## (110)-oriented InGa₂P₃ surface (#36), slab thickness = 7.7 Å
DFT (LDA) results
ionization energy: 5.68 eV

## CuAu-ordered CuInS₂, substitutional Ni impurity at the Cu site, substituted fraction x = 1/8
r²SCAN+rVV10 results
net spin moment of the cell: 1.052 μB
largest spin moment on one atom: 0.805 μB

## Li₄MgZnSiGeO₈ (#6)
r²SCAN+D3(BJ) results
remark: doubtful: it includes the strain energy of another functional's geometry
energy of mixing from Li4Mg2SiGeO8 and Li4Zn2SiGeO8 in the Pm structure: 0.999 meV/atom

## Ga2SeS (P3m1), sheet, 1 layer
HSE06@PBE results
calculated band gap: 3.11 eV

## Al₃B₂P₂As₃ (#160), substitutional O impurity at the P site (next to 1 B), substituted fraction x = 1/6
DFT-PBE results
calculated gap between filled and empty levels: 0.000 eV

## CaPbMg₄S₆O₂₄ (#147)
DFT-HSE06 results
calculated band gap: 6.57 eV

## wurtzite AlAs (P63mc), (10-10) surface, 7.0 Å film
HSE06@PBE results
ionization energy: 5.82 eV
experiment: AlAs (F-43m): ionisation energy = 6 eV

## Fe₂PtPd (#139)
EAM (force field) results
lowest optical phonon at the zone centre (negative if imaginary): 105.0 cm⁻¹